Simulation summary

- GeS₂Sc₃ (Immm): hybrid DFT (HSE06) density of states within about 0.2 eV of the Fermi level 0.241 states/eV per atom